Calculated properties

With PBEsol ΔSCF on r2SCAN+rVV10 geometries, we obtain for a Cl atom (bonded to Cl, and to Zr of the surface; accepting an H bond from O) of intact adsorbed Cl2 on hydroxylated monoclinic ZrO2(-111) surface (4.5 bridging OH/nm²) (adsorbed at an areal density of 0.75/nm²) (remark: its lab check passed, but had no case like this; at best metastable, as a reacted form is lower; a bond of the surface opens; less sure, as electrons probably drifted into a level that the hole pulls down) a binding energy Eb of the chlorine 2p3/2 level with respect to the vacuum level of the surface without adsorbates (calibrated to one measured line) of 203.49 eV.
Calculations on a Cl atom (bonded to W) of intact adsorbed WCl6 on HfO2(-111) (monoclinic, hydroxylated, 2.3 terminal OH nm⁻² + 2.3 bridging OH nm⁻²) (adsorbed at an areal density of 0.76/nm²) with PBEsol ΔSCF on r2SCAN+rVV10 geometries (remark: its lab check passed, but had no case like this; at best metastable, as a reacted form is lower; a bond of the surface opens; less sure, as electrons probably drifted into a level that the hole pulls down) yield a binding energy Eb of the chlorine 2p3/2 level with respect to the vacuum level of the surface without adsorbates (calibrated to one measured line) of 203.65 eV.
Calculations on a Cl atom (in Cl3OW; bonded to W, and to Ir of the surface; one of 3 alike) of reacted WOCl4 (split into Cl3OW (on Ir and O) and Cl (on Ir)) on Ir(111) with a quarter monolayer of O adsorbed at fcc hollows in a (2×2) pattern (adsorbed at an areal density of 0.98/nm²) with RPBE ΔSCF on r2SCAN+rVV10 geometries (remark: its lab check passed, but had no case like this; other products may be lower) yield a Cl 2p3/2 core-level binding energy relative to EF (calibrated against one experimental peak) of 198.76 eV.
Calculations on a Cl atom (bonded to Si; one of 2 alike) of intact adsorbed SiHCl3 on AlN(10-10) (clean surface) (adsorbed at an areal density of 1.08/nm²) with r2SCAN ΔSCF on r2SCAN+rVV10 geometries (remark: its lab check passed, but had no case like this; partly dissociated, with a bond stretched by over 18%; at best metastable, as a reacted form is lower) yield a binding energy Eb of the chlorine 2p3/2 level with respect to the vacuum level of the surface without adsorbates (calibrated to one measured line) of 204.81 eV.